{"compound": "tetragonal ZrSnS4", "space_group": "I-4, No. 82", "method": "PBEsol", "effective mass of electrons [m_e]": 0.67}
{"compound": "NaCuMnTeSe", "space_group": "P3m1", "system": "1 + 1 superlattice", "method": "r2SCAN", "effective mass of electrons [m_e]": 0.14}
{"compound": "trigonal NaLiB2C2", "space_group": "P-3m1, No. 164", "system": "1 + 1 superlattice", "method": "r2SCAN", "effective mass of electrons [m_e]": 0.44}
{"compound": "cubic CsKNbVN4", "space_group": "F-43m, No. 216", "system": "1 + 1 superlattice", "method": "r2SCAN", "effective mass of electrons [m_e]": 0.34}